formula  case  theory  remark  isotropic ¹¹⁹Sn hyperfine coupling a [MHz]  axial ¹¹⁹Sn hyperfine coupling b (A∥ = a + 2b) [MHz]
α-quartz silica  Hf at the Si position next to Sn at the Si position (Hf_{Si}–Sn_{Si}), charge +1, spin 1/2, about C1 symmetry, nucleus: Sn with 4 O at 1.90 to 2.01 Å, part of the defect, 2.01 Å from the atom with the most spin  r²SCAN on HSE06 geometries  the isotropic part lacks core polarization  428  12.4